First-principles data

| formula | space group | case | functional | remark | result |
|---|---|---|---|---|---|
| the gas-phase dissociative ionization e⁻ + Ge(NH2)(dmamp) → Ge(NH2)⁺ + dmamp + 2 e⁻ | - | dmamp: 1-dimethylamino-2-methyl-2-propoxo | r2SCAN-D4//ωB97X-D3(BJ) | not checked against measurements | thermochemical onset at 0 K 10.76 eV |
| bare amorphous Al2O3 | - | recoil ejection of Al from the surface, kick along the outward normal to the Al atom, which has 4 Al-O bonds to the surface and lies 1.23 Å below the highest atom, 1.11 nm² cell at 0 K, one trajectory after a recoil of 19.55 eV | r2SCAN molecular dynamics | a learned potential made the glass | normal kinetic energy of the Al atom at 4.62 fs 18.00 eV; normal kinetic energy of the Al atom at 9.54 fs 15.10 eV; normal kinetic energy of the Al atom at 14.04 fs 12.39 eV; normal kinetic energy of the Al atom at 20.08 fs 9.33 eV; normal kinetic energy of the Al atom at 27.04 fs 7.37 eV; normal kinetic energy of the Al atom at 33.41 fs 6.31 eV |
| HfO$_2$(001) (monoclinic, hydroxylated, bridging OH at 7.6 nm⁻²) | - | surface Hf atom (bonded to 6 O, and to Cl of the adsorbate; 1.1 Å below the adsorbate-free surface's top heavy atom) beside the adsorbed product of the step O-H* + AlMe2Cl → O-AlMeCl* + CH4, coverage 0.95 per nm² | PBEsol ΔSCF on r2SCAN+rVV10 geometries | its lab check passed, but had no case like this; the product may have lower forms; less sure for a transition metal in a compound | Hf 4f7/2 core-level shift with respect to the substrate line 0.04 eV |
| clean Si(100)-p(2×2) (buckled dimers) + 8.5 F/nm² | - | one impact of a neutral 25 eV Ar atom, incident along the normal, on a line that passes 0.78 Å from F 1.4 Å above the top and 0.24 Å from Si 0.1 Å below the top, slab at 0 K, depths below the host's highest atom, negative above it | r2SCAN molecular dynamics | one trajectory, not a mean | projectile–nearest-atom separation at 1.2 fs 3.23 Å; projectile–nearest-atom separation at 7.1 fs 2.61 Å; projectile–nearest-atom separation at 13 fs 2.02 Å; projectile–nearest-atom separation at 20.4 fs 1.62 Å; projectile–nearest-atom separation at 29.6 fs 2.23 Å; projectile–nearest-atom separation at 41.1 fs 2.15 Å |
| low quartz (silicon dioxide) | - | P substitutional on Si neighboring a S substitutional on O (PSi–SO), charge 0, spin 1/2, about C1 symmetry, nucleus: O with 1 P at 1.59 Å and 1 Si at 1.63 Å, 1.59 Å from the atom with the most spin | r2SCAN on HSE06 geometries | this charge is never the stable one | ¹⁷O quadrupolar coupling constant C$_Q$ -7.45 MHz; local spin population from Voronoi analysis 0.013 electrons |
| a shorted capacitor of polar (Pca21) Hf0.5Zr0.5O2 (001) between N-ended TiN(111) electrodes | - | 8 cation planes thick, ordered alloy, rock-salt TiN strained to fit the film, abrupt single-domain model, polarization counted from cubic fluorite, with 1/2 O added for each outermost cation at its top interface, polarized away from the top interface, at the interface that the polarization points toward | r2SCAN+rVV10 | not checked against measurements; an electrode reconstructed; the film reconstructed here | areal density of Hf(film)–Ti(electrode) contacts 11.4 per nm²; min. contact length (film Hf to electrode Ti) 3.26 Å; average Hf–Ti contact length (Hf in the film, Ti in the electrode) 3.56 Å |
| reaction HI* → H* + I* on Rh(111) precovered with 2.5 Me-amd per nm² | - | 1.57 nm² cell, Me-amd: N,N'-dimethylacetamidinate | r2SCAN+rVV10//rev-vdW-DF2 | not checked against measurements; the slab's lower magnetic state isn't used | reaction energy relative to isolated adsorbed species, without coadsorbate interactions -2.28 eV |
| N$_2$H$_4$* dissociation to NH$_2$NH* + H* on Cl/Mo(321) with 7.2 Cl atoms/nm² | - | 1.11 nm² cell | r2SCAN+rVV10//rev-vdW-DF2 | the same calculation in rev-vdW-DF2 missed its lab check on clean surfaces' barriers | forward activation barrier from the adsorbed reactant 0.63 eV; E$_{TS}$ − E(separately adsorbed products) 1.27 eV; difference in gas-referenced transition-state energy between the covered and clean surfaces (covered − clean) 0.10 eV |
| chlorine substituting for oxygen in amorphous indium gallium zinc oxide (In:Ga:Zn = 1:1:2) | - | at an O site originally bonded to Ga at 1.90 Å, Zn at 2.08 Å, In at 2.09 Å, Zn at 2.25 Å | DD-PBE0 | a learned potential made the glass; not checked against measurements; one site in one model; a lower form exists; includes a lasting rearrangement of the glass | Fermi level, counted upwards from the conduction band minimum, at which the ion takes two electrons and parts into a neutral O vacancy and a distant ion (charge +1) -0.42 eV |
| HfZrO4 | Pc | Pt on Hf's site, polar orthorhombic phase, Hf and Zr in alternate (001) planes, charge -3, spin 1/2, about C1 symmetry, nucleus: Pt with 3 O at 2.00 to 2.26 Å, 1 Zr at 2.77 Å and 1 Hf at 2.94 Å, part of the defect and with the most spin | DD-PBE0 on HSE06 geometries | transition-metal guests' couplings missed their lab check; this charge is never the stable one; the orbital term is left out, and may be large | ¹⁹⁵Pt dipolar hyperfine constant A$_{dip}$ (A$_∥$ = A$_{iso}$ + 2A_dip) -214 MHz |
| lone Ni adatom at a square-microfaceted A step on Au(111) | - | - | transition-state theory on PBEsol with r2SCAN+rVV10's prefactor | the same calculation in r2SCAN+rVV10 missed its lab check on barriers; only a scale, as the barrier is under 3 kT | terrace hopping rate per path at 400 °C 1.1e+11 s⁻¹ |
| gaseous Hf(SH)3 | - | name: tris(sulfanyl)hafnium | binary-encounter-Bethe (BEB) theory on G0W0 levels//ωB97X-D3(BJ) | not checked against measurements | peak electron-impact total ionization cross section (TICS) 17.9 Å²; energy of the electron-impact ionisation cross-section maximum 60 eV |
| RuF₅* → RuF₄* + F* on the Al-terminated RuAl(100) surface with 2.8 CH₃CH(CH₂)CH₃/nm² preadsorbed | - | 1.07 nm² cell | harmonic transition-state theory on RPBE//rev-vdW-DF2 | any barrier to entering the layer is left out; may be too fast, as any rise to the separated fragments isn't counted | log10 of the reactive sticking coefficient at 300 °C, neglecting site blocking by the layer 0.0 |
| F hopping along the Rh/TiN coincidence interface (Rh(111) ∥ TiN(111), Ti-terminated) | - | matched at 16:13 surface cells, rotated by 13.9°, TiN strained by -0.4% and -0.4% | DFT-r2SCAN | this method missed its lab check; an idealized interface | excess energy of F on a substitutional site over the most favorable F configuration there 0.07 eV; excess energy of the F_Rh–V_Rh defect complex over the most favorable F state there 0.78 eV; excess energy of F on an interstitial site over the most favorable F configuration there 0.00 eV |
| gaseous FeC4H9N2O2S, the monomer of Fe2(StBu)2(NO)4 | - | from the crystal with space group C2/m, 1 formula unit per primitive cell | rev-vdW-DF2 | - | molecular dipole moment 2.28 D; lowest harmonic frequency 42 cm^-1 |
| short-circuited TaN(111)/Pca2_1-Hf$_{0.5}$Zr$_{0.5}$O$_2$(001)/TaN(111) heterostructure with each electrode terminated by its Ta plane | - | 8 cation planes thick, ordered alloy, rock-salt TaN strained to fit the film, abrupt single-domain model, polarization counted from cubic fluorite, with 1/2 H added for each outermost cation at its top interface | r2SCAN+rVV10 | not checked against measurements; an electrode reconstructed | change in mean electron barrier of both interfaces on polarization reversal (P$_{up}$ − P$_{down}$) -0.38 eV; areal energy difference ΔE/A (polarised up minus polarised down) -0.26 J/m^2; first-order estimate of the voltage applied to the top electrode for equal stability of both polarities 0.22 V |
| the reaction Hf(HN(CH3)2)CpN* → HfCpN* + HN(CH3)2* on Hf/N-terminated HfN(100) | - | - | rev-vdW-DF2 | this method puts whole depositions too far uphill | reaction energy relative to isolated adsorbed species, without coadsorbate interactions -0.31 eV |
| amorphous In-Ga-Zn oxide (In:Ga:Zn = 5:1:3) | - | O atom (bonded to 1 In and 2 Zn; 3.85 Å from the defect) at an O vacancy holding two H (charge +2; as one H on metal and a hydroxyl; the missing O was bonded to 2 In, 1 Ga and 1 Zn; nearest metals In at 2.2 Å, Zn at 2.2 Å, In at 2.3 Å, Ga at 2.3 Å and In at 3.4 Å) | DFT-r2SCAN | such values missed their lab check; a learned potential made the glass; the sign means little, as η is near 1 | NQCC C_Q for ¹⁷O -2.90 MHz; η$_Q$ 0.90 |
| wurtzite AlN | P63mc | interstitial Ti, charge +2, 2 unpaired electrons, no free-carrier scattering, 1e20 defects/cm³, 300 K, relaxation-time approximation | r2SCAN + T-matrix and Boltzmann transport | this method missed its lab check on dopants that give free carriers; the defect's scattering is probably a little low; leaves out scattering by the defect's spin or reorientation | frequency up to which the spectral thermal conductivity integrates to 50% of κ$_{lat}$ 3.1 THz; mean free path below which phonons carry 50% of the heat 710 nm |
| ligand redistribution TiF$_4$(g) + TiCl$_4$(g) → TiClF$_3$(g) + TiCl$_3$F(g) | - | - | PW6B95-D3(BJ)//ωB97X-D3(BJ) | not checked against measurements; DFT didn't confirm the whole path | TS enthalpy at 298 K relative to separated reactants (singlet pathway, step 1 of 2) -14.5 kJ mol⁻¹ |
| interstitial H in amorphous In-Al oxide (In:Al = 2:1) | - | mean over sites | DFT-HSE06 | a learned potential made the glass; not checked against measurements; some of its traps are shallow in r2SCAN, and may ionise in a larger cell | E$_{rel}$ of OH next to two trapped electrons (charge -1, hydride taken as zero) -0.50 eV |
| bare GaAs(110) | - | reaction GaCl3(g) → GaCl2* + Cl* (dissociative adsorption; GaCl2 goes to the As atom and Cl to the Ga atom) at two bonded surface atoms (bare Ga and bare As), 1.35 nm² cell | transition-state theory on r2SCAN+rVV10 | this method missed its lab check on barriers | log10[k(400 °C)/s⁻¹], starting from the adsorbed state 6.8; log10[k(550 °C)/s⁻¹], starting from the adsorbed state 7.9; log10[k(700 °C)/s⁻¹], starting from the adsorbed state 8.7 |
| amorphous phase of In-Ga-Zn-O with 1:4:1 cation stoichiometry | - | O atom (bonded to 3 Ga; 2.90 Å from the defect) at an O vacancy holding one H (charge -1; as H on metal; the missing O was bonded to 2 Ga and 1 Zn; nearest metals Zn at 1.6 Å, Ga at 1.7 Å, Ga at 1.9 Å, Ga at 3.2 Å and Ga at 3.2 Å) | LAK on r2SCAN geometries | such values missed their lab check; a learned potential made the glass; metals trap two of the electrons, and in HSE06 such forms are almost never as stable as charge +1 | NQCC C_Q for ¹⁷O 3.87 MHz |
| a single Cl adatom on Hf(0001) | - | - | DFT-PBEsol | the same calculation in r2SCAN+rVV10 missed its lab check on barriers | activation energy for adatom hopping along the easiest direction 0.180 eV |